When an O atom (bonded to 2 In and 2 Ga; 2.43 Å from the defect) at an O vacancy holding two H (charge 0; as two H on metals; the missing O was bonded to 3 In and 1 Zn; nearest metals Zn at 2.1 Å, In at 2.2 Å, In at 2.3 Å, In at 2.5 Å and Zn at 3.1 Å) in a-In–Ga–Zn–O with cation ratio In:Ga:Zn = 4:2:3 is calculated with LAK on r2SCAN geometries (remark: such values missed their lab check; a learned potential made the glass), the ¹⁷O NMR quadrupolar coupling parameter C_Q is 2.58 MHz.

We ran PBE0-D3(BJ)/SMD//B3LYP-D4 on the aq. reaction producing SiH$_{3}$(NH$_{2}$) + SiHF(NH$_{2}$)$_{2}$ from HF + SiH(NH$_{2}$)$_{2}$(NHSiH$_{3}$) (undissociated molecules at 1 mol/L in pure water, no explicit solvent) (remark: checked against only a few measurements; the continuum hydrates HF too weakly) and found that its Gibbs free energy of reaction at 25 °C is -78.4 kJ mol⁻¹.

We ran PBEsol ΔSCF on r2SCAN+rVV10 geometries on an O atom (in CHCl3MoO2; bonded to C and Mo; accepting an H bond from O; one of 2 alike) of the adsorbed product of the step O-MoCl4* + HCOOH → O-MoCl3(O2CH)* + HCl (earlier: MoCl5 binds at O-H and loses Cl as HCl) on hydroxylated α-cristobalite SiO$_{2}$(101) (single silanols, 4.9 OH/nm²) (coverage 0.61 per nm²) (remark: not checked against measurements; the product may have lower forms) and found that its O 1s CLS vs. C-bonded O in gas-phase HCOOH is -0.19 eV.

When the hydrolytic cleavage by H$_{3}$O⁺(aq) of the Si–O bond in SiF$_{3}$-OSi(NH$_{2}$)$_{3}$ (a molecular model of SiO_xN_y) (3 further explicit waters, etchant at 1 mol/L, associative path) is calculated with ωB97M-V/SMD//B3LYP-D4 (remark: this method missed its lab check), the Gibbs free energy of the reactant complex relative to the separated reactants at 25 °C is -2.8 kJ mol⁻¹, the free-energy difference at 25 °C (first intermediate, an adduct, minus separated reactants) is -9.7 kJ mol⁻¹, the relative free energy at 25 °C of the adduct formed as the second intermediate, with the sum of the isolated reactants set to zero is -24.5 kJ mol⁻¹, the ΔG(separated reactants → H-transfer TS3) at 25 °C is 1.3 kJ mol⁻¹, the Gibbs energy ΔG at 25 °C of the third intermediate (an adduct) referenced to infinitely separated reactants is 1.2 kJ mol⁻¹ and the relative Gibbs energy of TS4 (Si-O bond breaking, 25 °C, separated reactants set to zero) is 4.3 kJ mol⁻¹.

When P21/c-phase Hf$_{0.5}$Zr$_{0.5}$O$_{2}$ with 6.25% of cation sites La, 6.25% of cation sites Ga and 3.12% of O sites vacant to compensate charge (stress-free, one quasi-random Hf14Zr14La2Ga2O62 cell) is calculated with LDA (remark: not checked against measurements), the ⟨ε$_{∞}$⟩ is 5.06.

When the AbA BcB AbA polytype of 3-layer WSe$_{2}$ (sites lettered from the bottom, anions in capitals, doped by two symmetric gates, carriers at 300 K, atoms held fixed) is calculated with rev-vdW-DF2 (remark: not checked against measurements), the fraction of the doped electrons in layer 1 from the bottom at n = 1×10¹³ cm⁻² is 0.31, the fraction of the doped electrons in layer 2 from the bottom at n = 1×10¹³ cm⁻² is 0.39, the fraction of the doped electrons in layer 3 from the bottom at n = 1×10¹³ cm⁻² is 0.31, the fraction of the doped electrons in layer 1 from the bottom at n = 3×10¹³ cm⁻² is 0.33, the fraction of the doped electrons in layer 2 from the bottom at n = 3×10¹³ cm⁻² is 0.35 and the fraction of the doped electrons in layer 3 from the bottom at n = 3×10¹³ cm⁻² is 0.33.

We ran ωB97M-V/SMD//B3LYP-D4 on Si–O bond cleavage in Si(OH)$_{2}$F-OSiH$_{3}$ (a cluster model of SiO$_{2}$) by H$_{3}$PO$_{4}$ in aqueous solution (3 further explicit waters, etchant at 1 mol/L, associative path) (remark: this method missed its lab check) and found that its gas-phase electronic component of the free-energy barrier at 25 °C is -63.2 kJ mol⁻¹, its continuum solvation correction ΔΔG_solv to the free-energy barrier at 25 °C is 60.2 kJ mol⁻¹, its ZPE part of the Gibbs barrier (25 °C) is 11.5 kJ mol⁻¹, its thermal correction to ΔH‡ at 25 °C (ZPE not included) is -5.2 kJ mol⁻¹ and its entropic contribution (−TΔS‡) to the Gibbs free energy of activation at 25 °C is 66.9 kJ mol⁻¹.

We ran HSE06-D3(BJ)//r2SCAN+rVV10 on the reaction Hf(NMe2)3* + F* + HNMe2(g) → Hf(NMe2)4* + HF(g) at a top Hf atom (originally bonded to 5 F and 1 O) on amorphous HfO2 with 6.7 F per nm² (1.19 nm² cell) (remark: not checked against measurements; a state may be metastable; one patch of a glass that a learned potential made; the surface is metastable, as it has a lower form) and found that its reaction energy for uptake of the ligand is 2.24 eV.